Formula & Space group & Case & Functional & Remark & Result \\
\hline
TiSiO4 & Cmmm & -1% biaxial strain in the (001) plane & DFT (PBE) & without LO-TO splitting & highest phonon wavenumber at q = 0 (without LO–TO splitting) 846 1/cm \\
TeSe & I4/mmm & - & DFT (PBEsol) & - & DOS within ~0.4 eV of EF 0.567 states/eV per atom \\
rhombohedral BeSnCTe & R3m & - & DFT (LDA) & doubtful: it includes the strain energy of another functional's geometry & formation energy 0.70 eV/atom \\
cubic RuSi & Fm-3m & - & AM05 & - & mean atomic volume 14.1 Å³/atom \\
Mg2STe & R3m & - & PBE0@PBE & - & computed minimum direct energy gap 2.931 eV \\
tetragonal Ba2RuNbO6 & P4/mmm & +2% uniaxial strain along [110] & LAK & - & DOS within ~0.2 eV of EF 0.204 states/eV per atom; spin polarisation in the vicinity of the Fermi level -82.32 %; largest atomic spin magnetic moment 0.835 μB \\
orthorhombic Cu2TaNbS6 & Pmc21 & - & DFT (PBE) & - & cell length a 3.519 Å; b-axis lattice constant 11.98 Å; unit-cell edge length c 9.624 Å; ρ 4.854 g/cc; ⟨dNN⟩ 2.292 Å \\
cubic Mg2Sn & - & +4.5% shear strain between [001] and [110] & DFT (r2SCAN) & - & DOS within ~0.2 eV of EF 0.035 states/eV per atom; strain-induced change in total energy 6.511 meV/atom; τ_shear 1.758 GPa \\